Simulation summary

Calculations on Sn2Cd3S3Se2 (R3m, No. 160) (at p = 2 GPa) with PBEsol yield an average volume per atom of 21.7 Å³ per atom.
With PBEsol, we obtain for MgPbS2 (R-3m, No. 166) (remark: doubtful) an ε∞ (isotropic average) of 9.114 and an orientationally averaged refractive index in the long-wavelength limit of 3.019.
With PBEsol, we obtain for AlSrF6 (Fm-3m, No. 225) (under biaxial strain of +3.6% in the (001) plane) (remark: without LO-TO splitting) a highest optical phonon frequency at Γ of 595 cm-1.
Calculations on PZT 50/50 (Cm, No. 8) with r2SCAN yield a lowest optical phonon frequency at Γ (imaginary shown as negative) of 32.64 cm-1.
With r2SCAN, we obtain for GaInLi2Se4 (I-4, No. 82) (at p = 4.5 GPa) a static dielectric constant ε0 of 7.9.
Calculations on Zn2Cd4Se5Te (P3m1, No. 156) (at p = 1.5 GPa) with PET-OMat-S (machine-learned potential) (remark: without LO-TO splitting) yield a highest optical phonon frequency at Γ of 215 cm-1.
With rev-vdW-DF2, we obtain for In3AlSb2As2 (Pmm2) (remark: doubtful: it includes the strain energy of another functional's geometry) a ΔEf of -0.16 eV atom⁻¹.
Calculations on Ni2PtCu3 (P3m1, No. 156) with HSEsol yield a density of states N(E) averaged over approximately EF ± 0.2 eV of 0.249 states/eV per atom, a spin polarization near the Fermi level of -8.87 % and a largest local spin magnetic moment μ_spin of 1.084 μB.
With SevenNet-l3i5 (machine-learned potential), we obtain for Cd2CsRbAs2 (P-3m1, No. 164) (in the RbCsZn2As2 lattice) a lowest optical phonon frequency at Γ (imaginary shown as negative) of -34.41 cm-1.
Calculations on IrCu7 (Fm-3m) with vdW-DF-cx yield a ΔEf of 0.04 eV atom⁻¹.
With HSE06, we obtain for wurtzite ZnS (P63mc) a computed electronic band gap of 3.35 eV. In the lab, ZnS (P63mc) shows a band gap of 3.91 eV (2H, 2 K, gap at Gamma).
Calculations on WTiTa (Imma, No. 74) with LDA (remark: doubtful: it includes the strain energy of another functional's geometry) yield a ΔEf of 0.00 eV atom⁻¹.
Calculations on Al2GeO5 (Cmcm, No. 63) with PBEsol+U yield a directional harmonic mean hole mass ⟨1/mh*⟩⁻¹ of 2.153 m_e.
With PET-OMat-S (machine-learned potential), we obtain for PbSnCu4Te6 (Cm, No. 8) (remark: without LO-TO splitting) a highest optical phonon frequency at Γ of 173 cm-1.
Calculations on Zr2TaRh (Cmmm) with HSE06 yield a density of states N(E) averaged over approximately EF ± 0.4 eV of 0.638 states/eV per atom.
Calculations on PdCs2Se2 (Immm, No. 71) with PET-OMAD-S (machine-learned potential) yield an average volume per atom of 31.1 Å³ per atom.
With HSE06, we obtain for Pt2Sn2S7Te (Cm, No. 8) (sheared by +3.6% between the [001] and [010] axes) a computed minimum direct band gap of 1.453 eV, a ΔE vs. the undeformed cell of 2.188 meV atom⁻¹ and a shear stress of 0.840 GPa.
Calculations on Sc2NiZn (Amm2) (on the lattice of Y2NiZn) with r2SCAN yield a mean NN distance of 2.662 Å and a mean distance between the scandium site and the 7 closest atoms of 2.956 Å.
With PBEsol, we obtain for Ir2BaSi2 (I4/mmm, No. 139) (in the BaCo2Si2 lattice) a density of states N(E) averaged over approximately EF ± 0.2 eV of 0.330 states/eV per atom, an orientationally averaged unscreened plasma frequency of 3.767 eV, an in-plane Drude plasma frequency of 3.376 eV, an unscreened plasma frequency along c of 4.448 eV, a ρ0λ averaged over transport directions of 20.91 10⁻¹⁶ Ω m² and a ρ0λ within the basal plane of 24.39 10⁻¹⁶ Ω m².
Calculations on SnCdAg2Se3S (Pm, No. 6) with PBEsol yield a transverse elastic wave velocity in the polycrystal of 1.362 km s⁻¹ and a θD from the mean sound velocity of 154.3 K.
With PET-OMAD-S (machine-learned potential), we obtain for In3NSb2 (I-4m2, No. 119) an average volume per atom of 26.9 Å³ per atom.
With N12, we obtain for Al3TaTi2 (Cmmm, No. 65) a ΔEf of -0.35 eV atom⁻¹.
With PET-OMat-S (machine-learned potential), we obtain for Sn2GeSi (C2, No. 5) (under uniaxial strain of +2.4% in the [100] direction, other dimensions fixed) a lowest optical phonon frequency at Γ (imaginary shown as negative) of 56.27 cm-1.
Calculations on Cs2SeF2Cl4 (I4/mmm, No. 139) with SG4 yield a computed minimum direct band gap of 2.902 eV.